{"compound": "tetragonal BaRh₂B₂", "space_group": "I4/mmm, No. 139", "method": "PBEsol", "ρ_ph(300 K) along the most conductive axis [μΩ·cm]": 19.13, "ρ_max/ρ_min over crystal directions": 1.97, "phonon-limited electrical resistivity at 77 K from the Ziman formula [μΩ·cm]": 2.77, "phonon-limited (1/ρ)(dρ/dT) at T = 300 K [% per K]": 0.42, "Drude scattering time τ at 300 K [fs]": 21.1, "ħω_p (PBEsol) [eV]": 3.19}
{"compound": "orthorhombic MgPdAl", "space_group": "Cmcm, No. 63", "method": "r²SCAN", "ρ_ph(300 K) along the most conductive axis [μΩ·cm]": 8.19, "ρ_max/ρ_min over crystal directions": 1.96, "ρ_ph(77 K) from Ziman's formula with r2SCAN [μΩ·cm]": 1.77, "phonon-limited temperature coefficient of resistivity α (r2SCAN, 300 K) [% per K]": 0.36, "Drude mean free time of electrons at 300 K from the r2SCAN functional [fs]": 11.2, "unscreened plasma frequency ω_p from the r²SCAN functional [eV]": 6.36}
{"compound": "cubic scandium(II) oxide", "space_group": "Fm3̄m, No. 225", "method": "PBEsol", "ρ_ph(300 K) along the most conductive axis [μΩ·cm]": 23.40, "ρ_max/ρ_min over crystal directions": 1.00, "phonon-limited electrical resistivity at 77 K from the Ziman formula [μΩ·cm]": 2.77, "phonon-limited (1/ρ)(dρ/dT) at T = 300 K [% per K]": 0.39, "Drude scattering time τ at 300 K [fs]": 3.4, "ħω_p (PBEsol) [eV]": 7.86}
{"compound": "tetragonal BaCoRuAs₂", "space_group": "I4̄m2, No. 119", "method": "PBEsol", "ρ_ph(300 K) along the most conductive axis [μΩ·cm]": 33.51, "ρ_max/ρ_min over crystal directions": 1.72, "phonon-limited electrical resistivity at 77 K from the Ziman formula [μΩ·cm]": 6.80, "phonon-limited (1/ρ)(dρ/dT) at T = 300 K [% per K]": 0.36, "Drude scattering time τ at 300 K [fs]": 11.9, "ħω_p (PBEsol) [eV]": 3.25}
{"compound": "trigonal PdCuSn₂", "space_group": "P3̄m1, No. 164", "method": "PBEsol", "ρ_ph(300 K) along the most conductive axis [μΩ·cm]": 7.42, "ρ_max/ρ_min over crystal directions": 1.63, "phonon-limited electrical resistivity at 77 K from the Ziman formula [μΩ·cm]": 1.75, "phonon-limited (1/ρ)(dρ/dT) at T = 300 K [% per K]": 0.35, "Drude scattering time τ at 300 K [fs]": 10.8, "ħω_p (PBEsol) [eV]": 7.28}
{"compound": "tetragonal Pt₅InSi", "space_group": "P4/mmm, No. 123", "method": "r²SCAN", "ρ_ph(300 K) along the most conductive axis [μΩ·cm]": 14.53, "ρ_max/ρ_min over crystal directions": 1.28, "ρ_ph(77 K) from Ziman's formula with r2SCAN [μΩ·cm]": 3.12, "phonon-limited temperature coefficient of resistivity α (r2SCAN, 300 K) [% per K]": 0.35, "Drude mean free time of electrons at 300 K from the r2SCAN functional [fs]": 14.6, "unscreened plasma frequency ω_p from the r²SCAN functional [eV]": 4.62}
{"compound": "tetragonal ZrIn", "space_group": "P4/mmm, No. 123", "method": "PBEsol", "ρ_ph(300 K) along the most conductive axis [μΩ·cm]": 12.87, "ρ_max/ρ_min over crystal directions": 2.52, "phonon-limited electrical resistivity at 77 K from the Ziman formula [μΩ·cm]": 2.79, "phonon-limited (1/ρ)(dρ/dT) at T = 300 K [% per K]": 0.355, "Drude scattering time τ at 300 K [fs]": 12.1, "ħω_p (PBEsol) [eV]": 5.02}
{"compound": "tetragonal RbOs₂P₂", "space_group": "I4/mmm, No. 139", "method": "r²SCAN", "ρ_ph(300 K) along the most conductive axis [μΩ·cm]": 13.88, "ρ_max/ρ_min over crystal directions": 6.59, "ρ_ph(77 K) from Ziman's formula with r2SCAN [μΩ·cm]": 2.59, "phonon-limited temperature coefficient of resistivity α (r2SCAN, 300 K) [% per K]": 0.391, "Drude mean free time of electrons at 300 K from the r2SCAN functional [fs]": 18.2, "unscreened plasma frequency ω_p from the r²SCAN functional [eV]": 3.73}
{"compound": "tetragonal BaAgSn₃", "space_group": "I4mm, No. 107", "method": "PBEsol", "ρ_ph(300 K) along the most conductive axis [μΩ·cm]": 13.82, "ρ_max/ρ_min over crystal directions": 6.65, "phonon-limited electrical resistivity at 77 K from the Ziman formula [μΩ·cm]": 4.19, "phonon-limited (1/ρ)(dρ/dT) at T = 300 K [% per K]": 0.34, "Drude scattering time τ at 300 K [fs]": 12.3, "ħω_p (PBEsol) [eV]": 4.55}
{"compound": "rhombohedral SrNi₂Ge", "space_group": "R3̄m, No. 166", "method": "PBEsol", "ρ_ph(300 K) along the most conductive axis [μΩ·cm]": 7.66, "ρ_max/ρ_min over crystal directions": 12.43, "phonon-limited electrical resistivity at 77 K from the Ziman formula [μΩ·cm]": 1.92, "phonon-limited (1/ρ)(dρ/dT) at T = 300 K [% per K]": 0.36, "Drude scattering time τ at 300 K [fs]": 15.0, "ħω_p (PBEsol) [eV]": 5.43}
{"compound": "tetragonal Th₂NiC₂", "space_group": "I4/mmm, No. 139", "method": "PBEsol", "ρ_ph(300 K) along the most conductive axis [μΩ·cm]": 21.29, "ρ_max/ρ_min over crystal directions": 1.52, "phonon-limited electrical resistivity at 77 K from the Ziman formula [μΩ·cm]": 2.78, "phonon-limited (1/ρ)(dρ/dT) at T = 300 K [% per K]": 0.44, "Drude scattering time τ at 300 K [fs]": 25.5, "ħω_p (PBEsol) [eV]": 2.64}
{"compound": "Ta3Se2", "space_group": "I4/mmm", "method": "PBEsol", "ρ_ph(300 K) along the most conductive axis [μΩ·cm]": 19.19, "ρ_max/ρ_min over crystal directions": 10.27, "phonon-limited electrical resistivity at 77 K from the Ziman formula [μΩ·cm]": 4.81, "phonon-limited (1/ρ)(dρ/dT) at T = 300 K [% per K]": 0.35, "Drude scattering time τ at 300 K [fs]": 9.4, "ħω_p (PBEsol) [eV]": 4.36}
{"compound": "tetragonal BaAuSn₃", "space_group": "I4mm, No. 107", "method": "PBEsol", "ρ_ph(300 K) along the most conductive axis [μΩ·cm]": 14.84, "ρ_max/ρ_min over crystal directions": 5.30, "phonon-limited electrical resistivity at 77 K from the Ziman formula [μΩ·cm]": 4.35, "phonon-limited (1/ρ)(dρ/dT) at T = 300 K [% per K]": 0.34, "Drude scattering time τ at 300 K [fs]": 12.3, "ħω_p (PBEsol) [eV]": 4.43}
{"compound": "hexagonal tantalum monophosphide", "space_group": "P6̄m2, No. 187", "method": "r²SCAN", "ρ_ph(300 K) along the most conductive axis [μΩ·cm]": 12.19, "ρ_max/ρ_min over crystal directions": 2.33, "ρ_ph(77 K) from Ziman's formula with r2SCAN [μΩ·cm]": 2.23, "phonon-limited temperature coefficient of resistivity α (r2SCAN, 300 K) [% per K]": 0.405, "Drude mean free time of electrons at 300 K from the r2SCAN functional [fs]": 53.5, "unscreened plasma frequency ω_p from the r²SCAN functional [eV]": 2.15}
{"compound": "Na2LiTl2", "space_group": "I4/mmm", "method": "PBEsol", "ρ_ph(300 K) along the most conductive axis [μΩ·cm]": 15.32, "ρ_max/ρ_min over crystal directions": 1.39, "phonon-limited electrical resistivity at 77 K from the Ziman formula [μΩ·cm]": 3.93, "phonon-limited (1/ρ)(dρ/dT) at T = 300 K [% per K]": 0.34, "Drude scattering time τ at 300 K [fs]": 6.1, "ħω_p (PBEsol) [eV]": 6.88}
{"compound": "tetragonal Os₂Au₃GaAl₂", "space_group": "P4/mmm, No. 123", "method": "PBEsol", "ρ_ph(300 K) along the most conductive axis [μΩ·cm]": 8.82, "ρ_max/ρ_min over crystal directions": 3.19, "phonon-limited electrical resistivity at 77 K from the Ziman formula [μΩ·cm]": 2.21, "phonon-limited (1/ρ)(dρ/dT) at T = 300 K [% per K]": 0.353, "Drude scattering time τ at 300 K [fs]": 13.5, "ħω_p (PBEsol) [eV]": 5.63}